Calculated properties

* Zn₄Se₂STe in Pm: Stillinger-Weber (force field) average volume per atom 23.6 Å³ per atom